[RPBE ΔSCF on r2SCAN+rVV10 geometries] bare RuAl(110) surface, Cr atom (bonded to 6 C, and to 2 Al of the surface) of intact adsorbed Cr(CO)6, surface coverage 1.00 nm⁻² (remark: not checked against measurements; at best metastable, as a reacted form is lower; less sure for a transition metal in a compound): core-level Cr 2p3/2 binding-energy shift (relative to Cr bonded to 6 C in gaseous Cr(CO)6, after adding the adsorbate-free surface's work function) = -2.97 eV